Simulation summary

With PBEsol, we obtain for CuAu₂In (P4/mmm, tetragonal) a second-order elastic constant C13 of 135.2 GPa, a second-order elastic constant C33 of 160.1 GPa, a second-order elastic constant C44 of 45.18 GPa, a Drude plasma energy ħω_p averaged over directions of 8.409 eV, a Drude plasma frequency for light polarized in the basal plane of 8.280 eV and an ω_p ∥ c of 8.660 eV.